DFT results

According to DFT (r2SCAN), BaGe₂Ru₂ in Fddd (under 3 GPa) has a first-shell Ba bond distance (max.) of 3.682 Å and a volume change of -2.800 %.

According to hybrid DFT (HSE06), Ba2ZnBi2 in Ibam has a first-shell Ba bond distance (max.) of 3.706 Å.

At the DFT (r2SCAN) level, BaIn₆Mg₂Sr in C222 (biaxial ε_∥ = -3%, (001) plane) shows a first-shell Ba bond distance (max.) of 3.883 Å and a lattice strain Δd/d_0 of the (001) planes of 2.137 %.

At the DFT-PBEsol level, BaO₄Sr in C2/m (under 12 GPa) shows a first-shell Ba bond distance (max.) of 2.608 Å and a volume change of -13.24 %.

According to hybrid DFT (HSE06), BaCu₂Se₄Si in I222 (uniaxially strained by +0.8% along [100]) has a first-shell Ba bond distance (max.) of 3.400 Å and an average strain perpendicular to the loading direction of -0.381 %.

According to DFT (r2SCAN), barium metaniobate in Pmma (biaxial ε_∥ = -0.8%, (010) plane) has a first-shell Ba bond distance (max.) of 2.830 Å and a lattice strain Δd/d_0 of the (010) planes of 0.194 %.

According to DFT (r2SCAN), Ba2CuAg3O4 in C2/m (+1.2% biaxial strain in the (001) plane) has a first-shell Ba bond distance (max.) of 3.003 Å and a lattice strain Δd/d_0 of the (001) planes of -1.228 %.

At the DFT (r2SCAN) level, BaF₅Pd in Immm (biaxial ε_∥ = +0.5%, (001) plane) shows a first-shell Ba bond distance (max.) of 2.617 Å and a lattice strain Δd/d_0 of the (001) planes of -0.067 %.

At the DFT-PBEsol level, BaCoO₂ in Cmme (biaxial ε_∥ = +1.5%, (010) plane) shows a first-shell Ba bond distance (max.) of 3.289 Å and a lattice strain Δd/d_0 of the (010) planes of -0.952 %.